Calculated properties

compound; symmetry; case; theory; remark; result
TiAl3-type Pd₃V; -; (100) surface plane, d_slab = 7.6 Å; WC; -; "DOS near EF (about ±0.2 eV) 1.071 states/eV per atom; spin polarization around the Fermi energy 47.66 %; max. atomic spin moment ms 1.809 μ_B"
MgBC; P-6m2; (11-20) surface, 5.7 Å film; PBE+D3(BJ); -; DOS near EF (about ±0.2 eV) 0.270 states/eV per atom
cadmium tin sulfide (CdSnS₃); R3m; two-dimensional structure, 3 ML; PBE+D3; -; DOS near EF (about ±0.2 eV) 0.262 states/eV per atom
ordered Zr₀.₅Ti₀.₅Si; Pmc2₁; (010) surface plane, d_slab = 5.1 Å; PBEsol; -; DOS near EF (about ±0.2 eV) 1.173 states/eV per atom
YSc intermetallic; P-6m2; (11-20) surface plane, d_slab = 6.9 Å; PBEsol; -; DOS near EF (about ±0.2 eV) 1.831 states/eV per atom
ordered WGe₀.₅Si₀.₅; P-6m2; -; AM05; -; "DOS near EF (about ±0.2 eV) 0.327 states/eV per atom; Fermi-surface average of vF 4.658 10⁵ m/s"
GaInNSb; P3m1; -; PBEsol; -; "DOS near EF (about ±0.2 eV) 0.215 states/eV per atom; Fermi-surface average of vF 4.419 10⁵ m/s"
Ta₃Ti intermetallic; Cmmm; (010) surface plane, d_slab = 9.3 Å; PBE; -; DOS near EF (about ±0.2 eV) 1.772 states/eV per atom
rhodium silicide; P2₁/c; (010) surface plane, d_slab = 6.9 Å; PBEsol; -; DOS near EF (about ±0.2 eV) 0.323 states/eV per atom
calcium monosilicide; -; thin (100)-oriented layer, with a thickness of about 11 Å; LDA; -; DOS near EF (about ±0.2 eV) 0.550 states/eV per atom
vanadium monocarbide; -; thin (001)-oriented layer, with a thickness of about 8 Å; rev-vdW-DF2; -; DOS near EF (about ±0.2 eV) 0.601 states/eV per atom
molybdenum diphosphide; Cmc2₁; (010) surface plane, d_slab = 16.7 Å; PBEsol; -; DOS near EF (about ±0.2 eV) 0.241 states/eV per atom
hafnium zirconium carbide (Hf₂ZrC₃); Immm; -; r2SCAN; -; DOS near EF (about ±0.2 eV) 0.122 states/eV per atom
Co₃Pd intermetallic; Imm2; (100) surface plane, d_slab = 7.7 Å; PBEsol; -; "DOS near EF (about ±0.2 eV) 1.087 states/eV per atom; spin polarization around the Fermi energy -82.57 %; max. atomic spin moment ms 2.015 μ_B"
CoRhAl2; P4/mmm; -; r²SCAN+rVV10; -; "DOS near EF (about ±0.2 eV) 0.269 states/eV per atom; Fermi-surface average of vF 4.845 10⁵ m/s; spin polarization around the Fermi energy 48.47 %; max. atomic spin moment ms 0.649 μ_B"
LiAg3; I4/mmm; -; PBEsol+SOC; -; "DOS near EF (about ±0.2 eV) 0.291 states/eV per atom; Fermi-surface average of vF 10.68 10⁵ m/s"
titanium molybdenum silicide (TiMoSi₂); -; thin (100)-oriented layer, slab thickness of about 8 Å, surface indexed in the ordered cell; PBE; -; DOS near EF (about ±0.2 eV) 0.741 states/eV per atom
MnAu₂ intermetallic; I4/mmm; (001) surface plane, d_slab = 17.4 Å; r2SCAN; -; "DOS near EF (about ±0.2 eV) 0.337 states/eV per atom; spin polarization around the Fermi energy -24.96 %; max. atomic spin moment ms 4.201 μ_B"
CeRuPO; P4/nmm; (100) surface, 4.0 Å film; PBE; doubtful; DOS near EF (about ±0.2 eV) 1.325 states/eV per atom
CuSbS2; Pmn21; -; PBEsol; -; DOS near EF (about ±0.2 eV) 0.110 states/eV per atom
CoCu intermetallic; P-6m2; (11-20) surface plane, d_slab = 7.5 Å; vdW-DF-cx; -; "DOS near EF (about ±0.2 eV) 1.202 states/eV per atom; spin polarization around the Fermi energy -69.72 %; max. atomic spin moment ms 1.864 μ_B"
PtSeTe; P3m1; (11-20) surface plane, d_slab = 7.8 Å; r2SCAN; -; DOS near EF (about ±0.2 eV) 0.604 states/eV per atom
CrFe₂ intermetallic; -; thin (10-10)-oriented layer, ≈10-Å-thick layer, film plane {211} in the underlying cubic frame, outermost Fe exchanged for Mn; PBEsol; doubtful; "DOS near EF (about ±0.2 eV) 1.029 states/eV per atom; spin polarization around the Fermi energy 20.08 %; max. atomic spin moment ms 2.508 μ_B"
CN₂NbTi₂; Immm; -; PBE; -; DOS near EF (about ±0.2 eV) 0.379 states/eV per atom
half-Heusler BiCuMg; F-43m; (110) surface plane, d_slab = 11.2 Å; optB88-vdW; -; DOS near EF (about ±0.2 eV) 0.209 states/eV per atom
tantalum niobium carbide (Ta₂NbC₃); P-62m; (10-11) surface plane, d_slab = 10.0 Å; PW91; -; DOS near EF (about ±0.2 eV) 0.380 states/eV per atom
ordered Ta₀.₅Nb₀.₅; Pm-3m; (110) surface plane, d_slab = 11.6 Å; PBEsol; -; DOS near EF (about ±0.2 eV) 1.349 states/eV per atom
Ti₂CoAl₃ intermetallic; P4mm; -; r2SCAN; -; DOS near EF (about ±0.2 eV) 0.771 states/eV per atom
β-elemental mercury; I4/mmm; (101) surface plane, d_slab = 12.5 Å; LDA; -; DOS near EF (about ±0.2 eV) 0.234 states/eV per atom
L10 AuPd; -; -; r2SCAN; doubtful; DOS near EF (about ±0.2 eV) 0.541 states/eV per atom
titanium molybdenum nitride (TiMoN₂); -; thin (10-10)-oriented layer, thickness ≈ 7 Å, P substituted for the outermost N; PBE; -; DOS near EF (about ±0.2 eV) 0.644 states/eV per atom
aluminum; Fm-3m; (001) surface plane, d_slab = 18.1 Å; LDA; -; DOS near EF (about ±0.2 eV) 0.391 states/eV per atom